Simulation summary

Task: estimate the r2SCAN with HSE06 band edges result for a C substitutional on N (C$_\text{N}$) in Ba$_{2}$BN$_{2}$F (space group Pnma, No. 62) (4c site (0.31, 0.25, 0.74), most favorable growth conditions for this defect).
Answer: formation energy with Fermi level in mid gap 1.42 eV

Task: estimate the r2SCAN+rVV10 with HSE06 band edges result for Se on Sb's site in KSb (space group P21/c) (site 4e at 0.32 0.6 0.29, in the growth that favours it most).
Answer: formation energy with Fermi level in mid gap 1.21 eV

Q: What does r2SCAN with HSE06 band edges give for interstitial H in SnS2 (space group Fd-3m) (in the growth that favours it most)?
A: The formation energy with Fermi level in mid gap is 0.51 eV.

Q: What does r2SCAN with HSE06 band edges give for a Pr substitutional on La (Pr$_\text{La}$) in La$_{3}$ONS$_{2}$ (space group C2/m, No. 12) (Wyckoff position 4i (0.2, 0, 0.67), at the chemical potential limit that most favours the defect)?
A: The formation energy with Fermi level in mid gap is -0.04 eV.

Task: estimate the r2SCAN with HSE06 band edges result for a H interstitial (H$_\text{i}$) in Pb$_{3}$O$_{4}$ (space group P4$_{2}$/mbc, No. 135) (assuming phase equilibrium with the bulk decomposition products).
Answer: formation energy with Fermi level in mid gap 0.47 eV

Task: estimate the r2SCAN with HSE06 band edges result for a H interstitial (H$_\text{i}$) in PbFCl-type NdOCl (at the chemical potential limit most favorable to the defect).
Answer: formation energy with Fermi level in mid gap 1.46 eV

Q: What does r2SCAN+rVV10 with HSE06 band edges give for an In substitutional on Cd (In$_\text{Cd}$) in wurtz-kesterite SnCdAg$_{2}$S$_{4}$ (at the chemical potential limit most favorable to the defect)?
A: The formation energy with Fermi level in mid gap is 0.27 eV.

Q: What does r2SCAN with HSE06 band edges give for an O substitutional on P (O$_\text{P}$) in Mg$_{3}$Si$_{6}$P$_{8}$ (space group P4$_{3}$32, No. 212) (24e position (0.11, 0.14, 0.38), grown under conditions most conducive to this defect)?
A: The formation energy with Fermi level in mid gap is 1.57 eV.

Q: What does r2SCAN+rVV10 with HSE06 band edges give for a N substitutional on Te (N$_\text{Te}$) in Nb$_{2}$SiTe$_{4}$ (space group P2$_{1}$/c, No. 14) (4e position (0.38, 0.52, 0.62), grown under conditions most conducive to this defect)?
A: The formation energy with Fermi level in mid gap is 2.99 eV.

Task: estimate the r2SCAN with HSE06 band edges result for the point defect Al_Be in Ag2BeSiS4 (space group #82) (in the growth that favours it most).
Answer: formation energy with Fermi level in mid gap 0.81 eV

Q: What does r2SCAN with HSE06 band edges give for a H interstitial (H$_\text{i}$) in zircon-type ScAsO$_{4}$ (space group I4$_{1}$/amd, No. 141) (at the chemical potential limit most favorable to the defect) (remark: further charges may be stable)?
A: The formation energy with Fermi level in mid gap is 0.82 eV.

Task: estimate the r2SCAN+rVV10 with HSE06 band edges result for a Si substitutional on Al (Si$_\text{Al}$) in AlCuBr$_{4}$ (space group P$\bar{4}$2c, No. 112) (assuming phase equilibrium with the bulk decomposition products).
Answer: formation energy with Fermi level in mid gap 2.04 eV

Task: estimate the r2SCAN with HSE06 band edges result for a vacant O site (Va$_\text{O}$) in spinel Sc$_{2}$ZnO$_{4}$ (at the chemical potential limit most favorable to the defect) (remark: further charges may be stable).
Answer: formation energy with Fermi level in mid gap 1.49 eV

Task: estimate the r2SCAN with HSE06 band edges result for a C substitutional on O (C$_\text{O}$) in Pt$_{2}$Bi$_{2}$O$_{7}$ (space group Fd$\bar{3}$m, No. 227) (48f position, fractional coordinates 0.42, 0.12, 0.12, with the compound's decomposition products as reservoirs) (remark: further charges may be stable).
Answer: formation energy with Fermi level in mid gap 6.00 eV

Task: estimate the r2SCAN with HSE06 band edges result for a Ho substitutional on Y (Ho$_\text{Y}$) in tetragonal NbYO$_{4}$ (at the chemical potential limit most favorable to the defect) (remark: further charges may be stable).
Answer: formation energy with Fermi level in mid gap 0.14 eV

Q: What does r2SCAN with HSE06 band edges give for Mg on La's site in La2Si2O7 (space group P1) (site 1a at 0.06 0.53 0.48, in the growth that favours it most) (remark: further charges may be stable)?
A: The formation energy with Fermi level in mid gap is 0.48 eV.

Task: estimate the r2SCAN with HSE06 band edges result for a Sm substitutional on Na (Sm$_\text{Na}$) in UNa$_{2}$F$_{8}$ (space group I4/mmm, No. 139) (at the chemical potential limit most favorable to the defect) (remark: further charges may be stable).
Answer: formation energy with Fermi level in mid gap 0.47 eV

Task: estimate the r2SCAN with HSE06 band edges result for a vacant Cd site (Va$_\text{Cd}$) in GaCd$_{2}$AgS$_{4}$ (space group I$\bar{4}$2m, No. 121) (at the chemical potential limit most favorable to the defect) (remark: further charges may be stable).
Answer: formation energy with Fermi level in mid gap 1.67 eV

Q: What does r2SCAN+rVV10 with HSE06 band edges give for the point defect F_Te in AgCuAl2Te4 (space group #82) (in the growth that favours it most)?
A: The formation energy with Fermi level in mid gap is 2.72 eV.

Q: What does r2SCAN+rVV10 with HSE06 band edges give for a K substitutional on Ba (K$_\text{Ba}$) in SnAg$_{2}$BaSe$_{4}$ (space group I222, No. 23) (at the chemical potential limit most favorable to the defect) (remark: Its formation energy is below zero at every Fermi level, so either the crystal takes up this defect in bulk, or a competing phase that would limit it isn't listed)?
A: The formation energy with Fermi level in mid gap is -0.69 eV.

Q: What does r2SCAN with HSE06 band edges give for a H interstitial (H$_\text{i}$) in Zn$_{2}$SeS (space group R3m, No. 160) (at the chemical potential limit most favorable to the defect)?
A: The formation energy with Fermi level in mid gap is 2.04 eV.

Q: What does r2SCAN with HSE06 band edges give for Sb vacancy in Sr3SbBO3 (space group P63/mmc) (in the growth that favours it most)?
A: The formation energy with Fermi level in mid gap is 1.50 eV.

Task: estimate the r2SCAN with HSE06 band edges result for a vacant Se site (Va$_\text{Se}$) in CuSrSbOSe$_{2}$ (space group P2$_{1}$/m, No. 11) (2e position (0.12, 0.25, 0.86), grown under conditions most conducive to this defect) (remark: further charges may be stable).
Answer: formation energy with Fermi level in mid gap 1.94 eV

Q: What does r2SCAN with HSE06 band edges give for a Mg substitutional on Ga (Mg$_\text{Ga}$) in chalcopyrite GaCuSe$_{2}$ (at the chemical potential limit most favorable to the defect)?
A: The formation energy with Fermi level in mid gap is 0.14 eV.